Calculations on the (010) surface of monoclinic As2Se3 (P21/c) with r²SCAN+rVV10 yield an E_surf of 0.18 J/m².
With r2SCAN meta-GGA, we obtain for the (101) surface of marcasite-type RuAs2 (Pnnm) an E_surf of 1.39 J/m².